Simulation summary

## a Σ17(410) grain boundary in Cu with C in hole 1
r²SCAN (CP2K, on a learned potential's structure, mesh ang: 28, transmission mesh ang: 130) results
resistance-area product: 0.485 fΩ m²